{"compound": "the reaction AlClI* → AlCl* + I* on Al-terminated D023-ZrAl3(110)", "method": "optB88-vdW//rev-vdW-DF2", "remark": "this method puts whole depositions too far uphill", "reaction energy (each species adsorbed separately) [eV]": 0.05}
{"compound": "monoclinic HfO2", "space_group": "P21/c", "system": "C on O's site next to a vacancy of O, on the O site with 4 Hf neighbours at a mean 2.20 Å and the O site with 3 Hf neighbours at a mean 2.08 Å, net spin 1 μB at charge -1 and 0 μB at charge -2, in a metastable form at charge -2", "method": "HSE", "remark": "the host also self-traps holes; such energies were too low in their lab check", "vertical emission energy if radiative (hole capture at charge -2) [eV]": 3.98}
{"compound": "alpha-quartz SiO2", "system": "Hf–Hf defect pair (Hf_Si–Hf_Si), charge -1, spin 1/2, about C1 symmetry, nucleus: O with 1 Si at 1.59 Å and 1 Hf at 1.96 Å, 4.62 Å from the atom with the most spin", "method": "DD-PBE0 on HSE06 geometries", "isotropic ¹⁷O hyperfine coupling a [MHz]": -21.8, "axial ¹⁷O hyperfine coupling b (A∥ = a + 2b) [MHz]": -3.08, "quadrupole coupling eQVzz/h of ¹⁷O [MHz]": -2.91, "net spin on the atom (in its Voronoi cell) [electrons]": 0.019}
{"compound": "4H-SiC", "space_group": "P63mc", "system": "Si on C's site next to vanadium (V, which isn't a vacancy) on Si's site, 4H polytype, charge +2, spin 1/2, on the hexagonal site of C and the hexagonal site of Si, about Cs symmetry, nucleus: C with 4 Si at 1.89 to 1.95 Å and 1 V at 2.14 Å, 2.14 Å from the atom with the most spin, mean of 2 alike", "method": "PBEsol on HSE06 geometries", "isotropic ¹³C hyperfine coupling a [MHz]": -3.93, "axial ¹³C hyperfine coupling b (A∥ = a + 2b) [MHz]": 3.40, "net spin on the atom (in its Voronoi cell) [electrons]": 0.040}
{"compound": "amorphous mixed oxide of indium, gallium and zinc in the atomic proportions 2:1:1", "system": "In atom (bonded to 4 O and 1 H; to 6 O without the defect; 1.94 Å from the defect) at an O vacancy with one H 2.2 Å away (charge -1; as H on metal; the missing O was bonded to 1 In and 2 Ga; the metals nearest to the vacant site are Ga at 1.0 Å, Ga at 1.8 Å, In at 2.7 Å, In at 3.0 Å and Zn at 3.4 Å)", "method": "r²SCAN", "remark": "not checked against measurements; a learned potential made the glass; metals trap two of the electrons, and in HSE06 such forms are almost never as stable as charge +1; without the cell's charged background, about 0.2 eV higher per unit of positive charge; with the core hole its sign may differ", "initial-state In 1s binding-energy shift (relative to its element's mean in the defect-free film) [eV]": 0.22, "initial-state In 1s binding-energy shift (relative to the same atom without the defect) [eV]": 0.13}
{"compound": "ferroelectric LiNbO3", "space_group": "R3c", "system": "Mn dopant on a Nb site (Mn_Nb)", "method": "DD-RSH-CAM", "remark": "less sure for a partly filled d or f shell; a charge may not be stable; this method missed its lab check", "transition level above valence band (+2/+1) [eV]": 2.14, "transition level below conduction band (+2/+1) [eV]": 4.05, "transition level above valence band (+1/0) [eV]": 2.22, "transition level below conduction band (+1/0) [eV]": 3.98, "transition level above valence band (0/-1) [eV]": 2.35, "transition level below conduction band (0/-1) [eV]": 3.84}
{"compound": "rutile GeO2", "system": "Mn dopant on a Ge site (Mn_Ge)", "method": "HSE", "remark": "this method missed its lab check", "highest stable charge [e]": 0.00, "lowest stable charge [e]": -1}
{"compound": "gas-phase dissociative ionization e⁻ + MnCp(CO)2(N2) → Mn(CO)2(N2) + Cp⁺ + 2 e⁻", "method": "B2GP-PLYP-D3(BJ)//ωB97X-D3(BJ)", "remark": "this method's mean absolute error is over its lab check's limit; the double hybrid and the other functionals disagree; spin-contaminated", "thermochemical threshold energy at 0 K [eV]": 14.37}
{"compound": "reaction Si3H8* → SiH3SiH2* + SiH3* on Si-terminated MnP-type RhSi(011) (axes b < a < c) precovered with 10.1 F per nm²", "system": "1.58 nm² cell", "method": "rev-vdW-DF2", "remark": "this method missed its lab check on clean surfaces' barriers; the layer has a lower arrangement that the search missed; the surface itself rearranges; counts from the reactant's rearranged layer; the top may be too high, as its layer is in a higher form than the reactant's; may include a further rebuilding of the surface; only an estimate, as no saddle converged", "energy of the transition state relative to the gas-phase reactant [eV]": 0.36}
{"compound": "m-ZrO2 (-111) slab in vacuum (P21/c, 6 cation layers)", "system": "bare, doped with 1 Ca for Zr and 1 O vacancy per 44 Å² cell, dopants in the outermost cation layer", "method": "r2SCAN+rVV10", "remark": "not checked against measurements", "solution energy (taking up rock-salt CaO and giving off monoclinic ZrO2) [eV per Ca]": -0.557, "change on doping in the vacuum-level step (face near the dopants minus far face) [eV]": -0.83}
{"compound": "2H-phase WSe2 (P63/mmc) with 4.17% Hf-for-W substitution (dopant concentration 6.7×10²⁰ cm⁻³)", "system": "bulk layered crystal, periodic array of neutral dopants, at the undoped r2SCAN+rVV10 lattice, no spin-orbit coupling", "method": "TASK on r2SCAN+rVV10 geometries", "remark": "not checked against measurements; its carriers are neither clearly free nor bound", "shift of the conduction band edge on doping (aligned at the host's cores) [eV]": 0.044, "spectral weight kept by the conduction band edge [%]": 95, "share of the conduction band edge on Hf [%]": 0.3}
{"compound": "(CH3)2NNH2 adsorbed on Rh(111) with a precoverage of 3.0 CH2CHCH2 nm⁻²", "system": "1.01 nm² cell", "method": "RPBE//rev-vdW-DF2", "remark": "the same calculation in rev-vdW-DF2 missed its lab check on clean surfaces", "adsorption energy (negative if bound) [eV]": 0.92, "change in adsorption energy from the clean surface (positive if weaker) [eV]": 1.28}
{"compound": "the reaction Ru(chd)(CO)3* → Ru(CO)3* + chd* on Al-terminated RuAl(100) precovered with 16.1 H per nm²", "system": "1.61 nm² cell, chd: 1,3-cyclohexadiene", "method": "optB88-vdW//rev-vdW-DF2", "remark": "the same calculation in rev-vdW-DF2 missed its lab check on clean surfaces' barriers; a lower path may have been missed; only an estimate, as no saddle converged", "activation barrier from the adsorbed reactant [eV]": 1.17, "energy of the transition state relative to the gas-phase reactant [eV]": -1.08}
{"compound": "thermal ALD Ni from the aminoalkoxide Ni(dmap)2 with successive O2 and NH3 exposures on Ni(111)", "system": "doses: 10 Pa for 2 s then 100 Pa for 10 s then 100 Pa for 10 s, with 5 s purges, dmap: 1-dimethylamino-2-propoxide", "method": "a mean-field microkinetic model on rev-vdW-DF2 (worse than guessing on published processes)", "remark": "this model missed its lab check; may miss an oxide, with no Hubbard U; the model has no sink for the precursor's carbon, so any that stays limits growth; saturation is unsure, as dense layers rebuild the surface; unlimited, CVD-like growth from an endless supply of gas, with solid C favoured", "net Ni growth per cycle (300 °C) [atoms/nm²]": 43, "net Ni growth per cycle (400 °C) [atoms/nm²]": 65}
{"compound": "acid hydrolysis of the B-O bond in B(OH)2-OSi(OH)3 (a borosilicate glass cluster model) with H3O⁺ in aqueous solution", "system": "4 further explicit waters, etchant at 1 mol/L, associative path", "method": "LC-ωPBE-D3(BJ)/SMD//B3LYP-D4", "remark": "this method missed its lab check; probably too high, as the hydronium must stay beside the bond", "Gibbs energy of the reactant complex relative to the separated reactants (25 °C) [kJ/mol]": 30.3, "Gibbs energy of the first transition state relative to the separated reactants (B-O forms, 25 °C) [kJ/mol]": 60.4, "Gibbs energy of the first intermediate relative to the separated reactants (adduct, 25 °C) [kJ/mol]": 43.9, "Gibbs energy of the second intermediate relative to the separated reactants (adduct, 25 °C) [kJ/mol]": 61.9, "Gibbs energy of the third transition state relative to the separated reactants (B-O breaks and H transfer, 25 °C) [kJ/mol]": 65.8, "Gibbs energy of the product complex relative to the separated reactants (25 °C) [kJ/mol]": 32.7}
{"compound": "Si(110), with one H on each top Si atom", "system": "band of the umbrella of CH3 bonded to Si (3 modes per cell) at the reacting site after the step Si-H* + SiMe3(NMe2) → Si-SiMe3* + HNMe2, 1.3 nm² cell", "method": "rev-vdW-DF2", "remark": "not checked against measurements; the product may have lower forms", "infrared intensity (per cell, field normal to the surface) [km/mol]": 3.8}
{"compound": "the gas-phase ligand exchange SnH2Cl2 + AlH3 → SnH3Cl + AlH2Cl", "method": "ωB97M-V//ωB97X-D3(BJ)", "remark": "not checked against measurements; part of the path wasn't followed, so the barrier may be higher", "transition-state enthalpy at 298 K (relative to the separated reactants, singlet path) [kJ/mol]": -48.6}
{"compound": "β-Si3N4(0001) surface bearing 6.0 OH and 6.0 NH per nm², with 4.0 HCl per nm² adsorbed", "system": "1.50 nm² cell", "method": "r2SCAN+rVV10", "remark": "a rebuilt layer, which a real surface needn't reach; the starting surface has a lower form", "highest occupied level of the slab's upper half (relative to vacuum) [eV]": -6.75, "lowest unoccupied level of the slab's upper half (relative to vacuum) [eV]": -1.46}
{"compound": "prereaction complex for gas-phase formation of W(NH2)3Cl3 and HCl from W(NH2)2Cl4 and NH3 by protonolysis", "system": "singlet", "method": "PBE0-D3(BJ)//ωB97X-D3(BJ)", "remark": "not checked against measurements", "enthalpy at 298 K relative to the separated reactants [kJ/mol]": -55.9}
{"compound": "polar orthorhombic (Pca21) HfO2 with Y on 6.25% of the cation sites and H on 3.12% of the anion sites", "system": "stress-free, one quasi-random Hf30Y2O62H2 cell, single domain, axis 1 the long one and 3 along the polarization as counted from fluorite", "method": "r2SCAN+rVV10", "remark": "not checked against measurements", "piezoelectric constant e33 [C/m²]": -1.35, "piezoelectric constant e31 [C/m²]": -1.43, "piezoelectric constant e32 [C/m²]": -1.41, "piezoelectric constant e15 [C/m²]": -0.19, "piezoelectric constant e24 [C/m²]": 0.59}
{"compound": "hexagonal VSi2", "space_group": "P6222", "system": "anti-site disordering, long-range order parameter 0.50, where 1 is ordered and 0 random, begun with parallel moments", "method": "r2SCAN on PBEsol geometries", "remark": "the lattice partly rebuilt itself on relaxing; a cell changed shape, which a film might not allow; this functional tends to overestimate metals' moments", "density of states at the Fermi level [states/(eV atom)]": 0.48, "energy above the perfect crystal [eV/atom]": 0.365}
{"compound": "monoclinic ZrO2", "space_group": "P21/c", "system": "O–Ti defect pair (O_i–Ti_Zr), charge +2", "method": "r²SCAN", "remark": "such values missed their lab check", "initial-state O 1s binding-energy shift from the perfect crystal (one atom 1.1 Å from the defect's centre) [eV]": 5.81, "initial-state O 1s binding-energy shift from the perfect crystal (one atom 1.4 Å from the defect's centre) [eV]": 3.47, "initial-state O 1s binding-energy shift from the perfect crystal (one atom 1.5 Å from the defect's centre) [eV]": 3.41, "initial-state O 1s binding-energy shift from the perfect crystal (one atom 2.1 Å from the defect's centre) [eV]": 0.44, "initial-state O 1s binding-energy shift from the perfect crystal (one atom 2.3 Å from the defect's centre) [eV]": 0.53, "initial-state O 1s binding-energy shift from the perfect crystal (one atom 2.4 Å from the defect's centre) [eV]": 0.50}
{"compound": "ZrO2:(Ca,Mo) in the polar Pca2₁ phase, on 6.25% and 6.25% of cation sites respectively", "system": "stress-free, one quasi-random Zr28Ca2Mo2O64 cell, lowest unconstrained path found for polarization reversal in 32 formula units", "method": "r2SCAN+rVV10", "remark": "not checked against measurements; the path passes a structure below both polar states; its saddle is one of uniform reversal", "switching barrier [meV per formula unit]": 9.4}
{"compound": "cubic Y2O3", "space_group": "Ia-3", "system": "Co on Y's site, charge +2, spin 3, on the Y site with 6 O at a mean 2.28 Å, about C1 symmetry, nucleus: O with 3 Y at 2.25 to 2.35 Å, 2.85 Å from the atom with the most spin", "method": "r2SCAN on HSE06 geometries", "remark": "a lower, rearranged state exists", "quadrupole coupling eQVzz/h of ¹⁷O [MHz]": -12.9, "net spin on the atom (in its Voronoi cell) [electrons]": 0.733}